First-principles data

| compound | symmetry | case | method | phonon frequency below which 50% of the heat is carried [cm-1] | phonon frequency below which 90% of the heat is carried [cm-1] |
|---|---|---|---|---|---|
| Ca2RhSnO6 | P21/c | at 600 K | r2SCAN | 81 | 219 |
| LiSrP | #194 | calculated at 300 K | r2SCAN | 64 | 181 |
| CsCr(CO3)2 | #148 | calculated at 600 K | r2SCAN+U | 77 | 256 |
| Ba2SnO2Se2 | I4/mmm | at 300 K | r2SCAN | 42 | 120 |